Computed values

C15 Fe2Gd was studied in r²SCAN+rVV10, where its cohesive energy equals 4.72 eV per atom.

L12 Rh3Ta was studied in DFT (r2SCAN), where its cohesive energy equals 6.69 eV per atom.

B2 GaNi (Pm-3m) was studied in DFT (r2SCAN), where its cohesive energy equals 4.09 eV per atom.

herzenbergite (tin(II) sulfide) was studied in DFT (r2SCAN), where its cohesive energy equals 3.60 eV per atom. Experiment gives SnS (Pnma) a cohesive energy of 682 kJ/mol (heats of formation).

sylvite (potassium chloride) was studied in DFT (r2SCAN), where its cohesive energy equals 3.31 eV per atom. In experiments on KCl (Fm-3m), the cohesive energy is 656 kJ/mol (heats of formation).

Within DFT (r2SCAN), B2 FeTi is found to have a cohesive energy of 4.90 eV per atom.

Within DFT (r2SCAN), Lu2O3 (Ia-3) is found to have a cohesive energy of 7.30 eV per atom.

Within DFT (r2SCAN), rock-salt potassium fluoride is found to have a cohesive energy of 3.79 eV per atom. Experimentally, it has a cohesive energy of 3.8 eV per atom (from formation heats).

Within DFT (r2SCAN), α-CsCl (Pm-3m) is found to have a cohesive energy of 3.23 eV per atom. In experiments on it, the cohesive energy is 648 kJ/mol (heats of formation).

Within DFT (r2SCAN), dichromium nitride (P-31m) is found to have a cohesive energy of 4.36 eV per atom. Experimentally, it has a cohesive energy of 4.78 eV per atom (hexagonal, atomization enthalpy at 298 K, thermochemical cycle).

intermetallic Rh2VSn (I4/mmm) was studied in r²SCAN+rVV10, where its cohesive energy equals 5.52 eV per atom.

Within r²SCAN+rVV10, SrBi2Nb2O9 (Cmc21) is found to have a cohesive energy of 5.86 eV per atom.

Within r²SCAN+rVV10, CsCl-type AgLa is found to have a cohesive energy of 3.94 eV per atom.

Within r²SCAN+rVV10, osmium digermanide (C2/m) is found to have a cohesive energy of 5.65 eV per atom.

Fe2SiO4 (Pnma) was studied in DFT (r2SCAN), where its cohesive energy equals 5.62 eV per atom.

Within DFT (r2SCAN), Ni2P (P-62m) is found to have a cohesive energy of 4.71 eV per atom.

Within r²SCAN+rVV10, lithium triniobate (P2_1/c) is found to have a cohesive energy of 6.63 eV per atom.

CaZn2 (Imma) was studied in DFT (r2SCAN), where its cohesive energy equals 2.00 eV per atom.

Within r²SCAN+rVV10, Hg3Bi2S2Cl8 (C2/m) is found to have a cohesive energy of 2.53 eV per atom.

Within DFT (r2SCAN), thallium copper tin sulfide (Tl2Cu2SnS4) (Ibam) is found to have a cohesive energy of 3.42 eV per atom.

strontium gold silicide (SrAuSi3) (I4mm) was studied in DFT (r2SCAN), where its cohesive energy equals 4.22 eV per atom.

HgF (I4/mmm) was studied in DFT (r2SCAN), where its cohesive energy equals 2.03 eV per atom.

B19 TiPd (Pmma) was studied in DFT (r2SCAN), where its cohesive energy equals 4.94 eV per atom.

Within r²SCAN+rVV10, pentaniobium trisilicide (I4/mcm) is found to have a cohesive energy of 6.79 eV per atom.

Within DFT (r2SCAN), orpiment (As2S3) (P21/c) is found to have a cohesive energy of 3.09 eV per atom. When As2S3 (phase not stated) is measured, the cohesive energy is 3.32 eV per atom (heats of formation).

Within DFT (r2SCAN), Sr-åkermanite (strontium magnesium disilicate) (P-42_1m) is found to have a cohesive energy of 6.12 eV per atom.

cesium copper zirconium sulfide (CsCuZrS3) (Cmcm) was studied in DFT (r2SCAN), where its cohesive energy equals 4.69 eV per atom.

cubic CaZrO3 (Pm-3m) (on the r2SCAN structure) was studied in diffusion Monte Carlo, where its cohesive energy equals 6.67 eV per atom.

Within r²SCAN+rVV10, Bi2Ge3O9 (P63/m) is found to have a cohesive energy of 4.76 eV per atom.

Within DFT (r2SCAN), Mn2CaO4 marokite is found to have a cohesive energy of 5.33 eV per atom.

L12 Pt3Y was studied in DFT (r2SCAN), where its cohesive energy equals 6.35 eV per atom.

wurtz-kesterite SnZnLi2Se4 was studied in DFT (r2SCAN), where its cohesive energy equals 3.20 eV per atom.